Computed values

| Compound | Space group | Case | Method | Frequency below which heat is carried (50%) [cm-1] | Frequency below which heat is carried (90%) [cm-1] |
|---|---|---|---|---|---|
| Au2 Ba1 Se4 Sn1 | I222 | 300 K | r2SCAN+rVV10 | 24 | 65 |